crystal & space group & system & functional & result & lab value \\
\hline
VZn3 & P63/mmc & - & SevenNet-0 (machine-learned potential) & G$_{H}$ 21.75 GPa; Young's modulus (Voigt–Reuss–Hill average) 60.60 GPa; energy difference ΔE with respect to the Pm-3m phase 39.77 meV per atom; ν$_{H}$ 0.393; polycrystalline longitudinal sound velocity 4.142 km/s; transverse sound velocity v$_{t}$ of the polycrystalline aggregate 1.738 km/s & - \\
Ag2 Ge1 Te4 Zn1 & I-42m & - & PET-OMat-S (machine-learned potential) & G$_{H}$ 15.38 GPa; Young's modulus (Voigt–Reuss–Hill average) 40.83 GPa; elastic stiffness constant C$_{11}$ 51.66 GPa; elastic stiffness constant C$_{12}$ 32.12 GPa; elastic stiffness constant C$_{13}$ 33.62 GPa; elastic stiffness constant C$_{33}$ 53.31 GPa & - \\
Ca4Zr3PbO12 & Im-3m & - & GGA-PBEsol & G$_{H}$ 76.27 GPa; Young's modulus (Voigt–Reuss–Hill average) 197.1 GPa; elastic stiffness constant C$_{11}$ 320.8 GPa; elastic stiffness constant C$_{12}$ 76.57 GPa; elastic stiffness constant C$_{44}$ 55.12 GPa & - \\
ordered Hg$_{0.25}$Zn$_{0.75}$S$_{0.25}$Te$_{0.75}$ & P3m1 & - & MACE-MPA-0 (machine-learned potential) & G$_{H}$ 16.43 GPa; Young's modulus (Voigt–Reuss–Hill average) 43.77 GPa; elastic stiffness constant C$_{11}$ 63.19 GPa; elastic stiffness constant C$_{12}$ 36.22 GPa; elastic stiffness constant C$_{13}$ 26.87 GPa; elastic stiffness constant C$_{33}$ 86.38 GPa & - \\
ordered CuScSe$_{0.5}$S$_{0.5}$Te & C2 & - & GGA-PBEsol & G$_{H}$ 32.58 GPa; Young's modulus (Voigt–Reuss–Hill average) 83.44 GPa; ν$_{H}$ 0.281; polycrystalline longitudinal sound velocity 4.308 km/s; transverse sound velocity v$_{t}$ of the polycrystalline aggregate 2.379 km/s; Debye temperature from elastic constants 285.9 K & - \\
MgHg2ZnS4 & R3m & - & PET-OMat-S (machine-learned potential) & G$_{H}$ 19.84 GPa; Young's modulus (Voigt–Reuss–Hill average) 53.09 GPa; elastic stiffness constant C$_{11}$ 85.02 GPa; elastic stiffness constant C$_{12}$ 40.35 GPa; elastic stiffness constant C$_{13}$ 36.07 GPa; elastic stiffness constant C$_{33}$ 97.09 GPa & - \\
ordered Hg$_{0.5}$Zn$_{0.5}$S & Cm & - & Stillinger-Weber (force field) & G$_{H}$ 23.67 GPa; Young's modulus (Voigt–Reuss–Hill average) 64.32 GPa; ν$_{H}$ 0.358; polycrystalline longitudinal sound velocity 4.182 km/s; transverse sound velocity v$_{t}$ of the polycrystalline aggregate 1.964 km/s; Debye temperature from elastic constants 233.7 K & - \\
Hg1 S2 Te1 Zn2 & P3m1 & - & Stillinger-Weber (force field) & G$_{H}$ 28.01 GPa; Young's modulus (Voigt–Reuss–Hill average) 76.20 GPa; elastic stiffness constant C$_{11}$ 146.2 GPa; elastic stiffness constant C$_{12}$ 79.59 GPa; elastic stiffness constant C$_{13}$ 65.01 GPa; elastic stiffness constant C$_{33}$ 116.1 GPa & - \\
BeO & P42/mnm & - & DFT-LDA & G$_{H}$ 134.3 GPa; Young's modulus (Voigt–Reuss–Hill average) 334.5 GPa; elastic stiffness constant C$_{11}$ 348.3 GPa; elastic stiffness constant C$_{12}$ 148.5 GPa; elastic stiffness constant C$_{13}$ 126.5 GPa & BeO (P63mc): shear modulus = 162 GPa; BeO (hexagonal, P63mc): Young's modulus = 380 GPa \\
marcasite FeS$_{2}$ & Pnnm & under 2 GPa pressure & PET-OMAD-S (machine-learned potential) & G$_{H}$ 128.4 GPa; Young's modulus (Voigt–Reuss–Hill average) 307.8 GPa; ν$_{H}$ 0.198; polycrystalline longitudinal sound velocity 8.125 km/s; transverse sound velocity v$_{t}$ of the polycrystalline aggregate 4.984 km/s; Debye temperature from elastic constants 699.4 K & FeS2 (Pa-3) at ambient pressure: Debye temperature = 645 K (from Debye-type fit to thermal expansion); FeS2 (pyrite, Pa-3) at ambient pressure: shear modulus = 132.5 GPa (isotropic polycrystalline average), Young's modulus = 286.8 GPa (298 K, average value), Poisson's ratio = 0.15 (isotropic polycrystalline average), longitudinal speed of sound = 7.91 km/s, transverse speed of sound = 5.18 km/s (isotropic polycrystalline average) \\
Hf4ZnGeC2 & P-6m2 & - & PET-OMAD-S (machine-learned potential) & G$_{H}$ 79.75 GPa; Young's modulus (Voigt–Reuss–Hill average) 200.3 GPa; elastic stiffness constant C$_{11}$ 255.8 GPa; elastic stiffness constant C$_{12}$ 87.73 GPa; elastic stiffness constant C$_{13}$ 79.98 GPa; elastic stiffness constant C$_{33}$ 227.0 GPa & - \\
Al1 Cu1 Ga2 Ir2 Ti3 & Amm2 & - & SevenNet-0 (machine-learned potential) & G$_{H}$ 27.62 GPa; Young's modulus (Voigt–Reuss–Hill average) 77.37 GPa; ν$_{H}$ 0.401; polycrystalline longitudinal sound velocity 4.221 km/s; transverse sound velocity v$_{t}$ of the polycrystalline aggregate 1.718 km/s; Debye temperature from elastic constants 235.1 K & - \\
Cd1 Pb5 Se3 Te3 & P3m1 & - & GFN1-xTB (tight binding) & G$_{H}$ 24.72 GPa; Young's modulus (Voigt–Reuss–Hill average) 66.78 GPa; elastic stiffness constant C$_{11}$ 106.9 GPa; elastic stiffness constant C$_{12}$ 52.05 GPa; elastic stiffness constant C$_{13}$ 64.31 GPa; elastic stiffness constant C$_{33}$ 94.52 GPa & - \\
Be2 Hg3 Se5 & R3m & - & SevenNet-0 (machine-learned potential) & G$_{H}$ 12.13 GPa; Young's modulus (Voigt–Reuss–Hill average) 33.77 GPa; elastic stiffness constant C$_{11}$ 63.02 GPa; elastic stiffness constant C$_{12}$ 44.19 GPa; elastic stiffness constant C$_{13}$ 39.83 GPa; elastic stiffness constant C$_{33}$ 107.5 GPa & - \\
Si-III & - & under 2 GPa pressure & PET-OMAD-S (machine-learned potential) & G$_{H}$ 30.75 GPa; Young's modulus (Voigt–Reuss–Hill average) 83.20 GPa; elastic stiffness constant C$_{11}$ 156.9 GPa; elastic stiffness constant C$_{12}$ 63.04 GPa; elastic stiffness constant C$_{44}$ 23.02 GPa; ν$_{H}$ 0.353 & Si (Fd-3m) at ambient pressure: shear modulus = 67 GPa (polycrystal, 298 K), Poisson's ratio = 0.23 (polycrystal); Si (phase not stated) at ambient pressure: Young's modulus = 160 GPa (polycrystal, microscale structure) \\
Ge1 Ir1 Pt1 & F-43m & - & PET-OMat-S (machine-learned potential) & G$_{H}$ 69.37 GPa; Young's modulus (Voigt–Reuss–Hill average) 186.4 GPa; elastic stiffness constant C$_{11}$ 354.6 GPa; elastic stiffness constant C$_{12}$ 121.0 GPa; elastic stiffness constant C$_{44}$ 48.27 GPa; ν$_{H}$ 0.344 & - \\